Simulation summary

When Y4Cd4Al3Ga intermetallic (space group Imm2) is calculated with PET-OMat-S (machine-learned potential) (remark: doubtful: the cell and its end members may not have kept one structure), the ΔE_mix vs. P63/mmc YCdAl and P63/mmc YCdGa is -0.555 meV per atom. When Y4Cd4AlGa3 (space group Imm2) is calculated with r2SCAN (remark: doubtful: the cell and its end members may not have kept one structure), the ΔE_mix vs. P63/mmc YCdAl and P63/mmc YCdGa is -0.035 meV per atom.